| crystal | symmetry | system | functional | result |
|---|---|---|---|---|
| scandium titanium nitride (ScTi₄N₅) | #71 | (001) surface, terminated by half a layer of ScN, with TiN beneath | DFT-r2SCAN | outward shift δz of outer Sc atoms with respect to mid-slab -0.13 angstrom; outward shift δz of outer N atoms with respect to mid-slab -0.17 angstrom |
| yttrium germanide (Y₅Ge₃) | #193 | (101̄1) surface, terminated by half a layer of Y, with Ge, Y, YGe, Y, Ge and 2 Y beneath | DFT-r2SCAN | outward shift δz of outer Y atoms with respect to mid-slab -0.34 angstrom |
| ScZrIn intermetallic | #194 | (0001) surface, terminated by half a layer of Zr, with ScIn beneath | DFT-r2SCAN | outward shift δz of outer Zr atoms with respect to mid-slab -0.32 angstrom |
| Sr₄As₂O | #139 | (101) surface, terminated by half a layer of SrO, with Sr beneath | r²SCAN+rVV10 | outward shift δz of outer Sr atoms with respect to mid-slab 0.03 angstrom; outward shift δz of outer O atoms with respect to mid-slab -0.11 angstrom |
| β-elemental tantalum | #136 | (001) surface, terminated by half a layer of Ta, with 11 Ta beneath | DFT-r2SCAN | outward shift δz of outer Ta atoms with respect to mid-slab -0.13 angstrom |
| Ca₂MnIr₃ intermetallic | #166 | (101̄1) surface, terminated by half a layer of Ir, with Ca beneath | DFT-r2SCAN | outward shift δz of outer Ir atoms with respect to mid-slab -0.22 angstrom |
| MnAu intermetallic | #123 | (100) surface, terminated by half a layer of Au, with Mn beneath | DFT-r2SCAN | outward shift δz of outer Au atoms with respect to mid-slab -0.12 angstrom |
| vanadium nickel phosphide (VNi₄P₁₆) | #15 | (001) surface, terminated by half a layer of V, with P beneath | DFT-r2SCAN | outward shift δz of outer V atoms with respect to mid-slab -0.32 angstrom |
| LaPS | #62 | (101) surface, La-terminated, with LaS beneath | DFT-r2SCAN | outward shift δz of outer La atoms with respect to mid-slab -0.32 angstrom |
| IrF4 | Fdd2 | (110) surface, ending in half a plane of F over half a plane of F and F | DFT-r2SCAN | outward shift δz of outer F atoms with respect to mid-slab -0.06 angstrom |
| patronite vanadium tetrasulphide | - | (101̄) surface, terminated by S (out of 3 S), with 2 S (out of 3 S) and S beneath | r²SCAN+rVV10 | outward shift δz of outer S atoms with respect to mid-slab 0.01 angstrom |
| barium ditelluride | #140 | (112) surface, terminated by half a layer of Ba₂Te₂, with Te beneath | r²SCAN+rVV10 | outward shift δz of outer Te atoms with respect to mid-slab 0.02 angstrom; outward shift δz of outer Ba atoms with respect to mid-slab -0.33 angstrom |
| BaCoOS | #63 | (010) surface, S-terminated, with Ba beneath | DFT-r2SCAN | outward shift δz of outer S atoms with respect to mid-slab -0.01 angstrom |
| brannerite-type zinc metavanadate | - | (201̄) surface, O-terminated, with V beneath | DFT-r2SCAN | outward shift δz of outer O atoms with respect to mid-slab -0.02 angstrom |
| magnesium zinc selenide (MgZn₇Se₈) | #216 | (100) surface, terminated by half a layer of Zn, with 4 Se beneath | DFT-r2SCAN | outward shift δz of outer Zn atoms with respect to mid-slab -1.21 angstrom |
| Ca₄Ag₃Sn intermetallic | #166 | (112̄0) surface, Ca₄Ag₃Sn-terminated, with Ca₄Ag₃Sn beneath | DFT-r2SCAN | outward shift δz of outer Ag atoms with respect to mid-slab -0.30 angstrom; outward shift δz of outer Ca atoms with respect to mid-slab 0.09 angstrom; outward shift δz of outer Sn atoms with respect to mid-slab 0.03 angstrom |
| SrCu₉Sn₄ intermetallic | #140 | (110) surface, terminated by half a layer of Sr, with Sn beneath | DFT-r2SCAN | outward shift δz of outer Sr atoms with respect to mid-slab -0.25 angstrom |
| TiNb2O7 | Cm | (010) surface, ending in TiNb2O7 over TiNb2O7 | DFT-r2SCAN | outward shift δz of outer Nb atoms with respect to mid-slab -0.02 angstrom |
| α-moly disilicide | - | (110) surface, MoSi₂-terminated, with MoSi₂ beneath | DFT-r2SCAN | outward shift δz of outer Mo atoms with respect to mid-slab -0.09 angstrom; outward shift δz of outer Si atoms with respect to mid-slab -0.01 angstrom |
| SnTe2S6 | C2/m | (100) surface, ending in Te over 2 S | r²SCAN+rVV10 | outward shift δz of outer Te atoms with respect to mid-slab -0.01 angstrom |
| hafnium nickel phosphide (Hf₂NiP) | #11 | (001) surface, Hf-terminated, with P beneath | DFT-r2SCAN | outward shift δz of outer Hf atoms with respect to mid-slab -0.38 angstrom |
| Y3Au2Al | P4/mmm | (100) surface, ending in half a plane of Au2Al over 3 Y | DFT-r2SCAN | outward shift δz of outer Au atoms with respect to mid-slab -0.16 angstrom; outward shift δz of outer Al atoms with respect to mid-slab -0.40 angstrom |
| calcium ruthenium arsenide (CaRu₂As₂) | #139 | (001) surface, terminated by half a layer of Ca, with As beneath | DFT-r2SCAN | outward shift δz of outer Ca atoms with respect to mid-slab -0.43 angstrom |
| samarium magnesium hydride (SmMg₂H₇) | #92 | (001) surface, H-terminated, with half a layer of H, Mg and SmH₃ beneath | DFT-r2SCAN | outward shift δz of outer H atoms with respect to mid-slab -0.15 angstrom |